Simulation summary

When the fluorine–fluorine complex (F(N)–F(N)) in hexagonal GaN (charge +1, spin 1/2, about C1 symmetry, nucleus: Ga with 3 N at 1.93 to 1.96 Å, 3.09 Å from the atom with the most spin) is calculated with HSE06 hybrid DFT (remark: this charge is never the stable one), the ⁶⁹Ga nuclear quadrupole coupling eQV_zz/h is 48.1 MHz, the EFG asymmetry parameter η is 0.14, the Voronoi spin population of the atom is 0.133 electrons, the site-projected net spin of s character (PAW sphere) is 0.028 electrons, the PAW-sphere p spin population of the atom is 0.044 electrons and the d-projected spin magnetization within the atom's PAW sphere is 0.006 electrons. We ran r2SCAN on HSE06 geometries on the beryllium–vacancy complex (Be(Ga)–V(Ga)) in β-Ga2O3 [C2/m, No. 12] (charge -1, spin 1/2, on the Ga site with 4 O at a mean 1.84 Å and the Ga site with 6 O at a mean 2.00 Å, about C1 symmetry, nucleus: Ga with 4 O at 1.80 to 1.97 Å, 2.78 Å from the atom with the most spin) (remark: this charge is never the stable one; the ground state is unsure) and found that its ⁶⁹Ga nuclear quadrupole coupling eQV_zz/h is 46.6 MHz and its Voronoi spin population of the atom is -0.002 electrons.